At the DD-r2SCANH with spin-orbit coupling level, Ag2CdIn2S5 in I-42d shows a calculated band gap of 1.84 eV.
At the DFT-HSE06 level, LaZn2PN4 in P3121 shows a calculated band gap of 3.54 eV.
At the DFT-HSE06 level, Ca7Sn16TcO32 in Cm shows a calculated band gap of 2.44 eV.
At the r2SCANh level, Ba7SrNb16O48 in Fmm2 shows a calculated band gap of 3.42 eV.
According to HSEsol, Cs16Ag8BiSc7Br48 in Fm-3m has a calculated band gap of 3.45 eV.
According to evGW0, BaSeO4 (barium selenate) in Pnma has a calculated band gap of 7.92 eV.
According to PBE0, Ca3La2Ag3GaF18 in P1 (spin-paired calculation) has a calculated band gap of 5.37 eV.
According to DFT-HSE06, ScInTe3 in P3m1 has a calculated band gap of 1.19 eV.
According to r2SCAN+rVV10, KNa3Al4Se6 in C2/m has a calculated band gap of 2.22 eV.
At the DFT-HSE06 level, Sb8Se3 in R-3m shows a calculated band gap of 0.00 eV.
At the DFT-HSE06 level, RbTbSe4 in P4/nbm (remark: 4f levels left out) shows a calculated band gap of 1.26 eV.
At the G0W0 with spin-orbit coupling level, AlTaO4 in Pbcn shows a calculated band gap of 5.49 eV.
According to r2SCANh, ScInTe2 in R-3m has a calculated band gap of 0.00 eV.
According to DFT-HSE06, ReGa3 in P42/mnm has a calculated band gap of 0.00 eV.
At the DFT-HSE06 level, Tl2ErCl5 in Pnma (remark: 4f levels left out) shows a calculated band gap of 4.44 eV.
At the DFT-HSE06 level, La2Mo2O9 in P1 shows a calculated band gap of 4.15 eV.